Calculated properties

B2GP-PLYP-D3(BJ)//ωB97X-D3(BJ) gives the gas-phase dissociative ionization e⁻ + Co(CO)(NO)(OH2) → Co(NO)(OH2)⁺ + CO + 2 e⁻ (remark: not checked against measurements; a ground state's spin is unsure) a thermochemical threshold energy at 0 K of 7.95 eV.
B2GP-PLYP-D3(BJ)//ωB97X-D3(BJ) predicts that the gas-phase ion-pair formation e⁻ + TeH(NMe2) → TeH⁻ + NMe2⁺ + e⁻ (remark: not checked against measurements; a ground state's spin is unsure; the ion is taken intact, though it has a lower isomer) has a thermochemical threshold energy at 0 K of 8.54 eV.